DFT results

At the HSE level, CsKLiAlH6 (#216) shows a formation energy of -0.3 eV per atom.
At the HSE level, a H dopant on an O site (site 1 of 2) in hexagonal BaTiO3 (substitution level 1/18) shows a calculated widest gap near the Fermi level of 3.410 eV and a calculated gap between filled and empty levels of 0.000 eV. Measurements on undoped BaTiO3 (phase not stated) find a band gap of 3.41 eV (polycrystal, thermal gap extrapolated to 0 K from high-temperature redox enthalpies, high-temperature equilibrium conductivity).
According to vdW-DF3-opt2, BaTiF6 (#166) (remark: doubtful: it includes the strain energy of another functional's geometry) has a formation energy of -3.8 eV per atom.
According to HSE, a R-Nb2O5(010) slab (9.6 Å thick) has a surface energy of 0.8 J/m².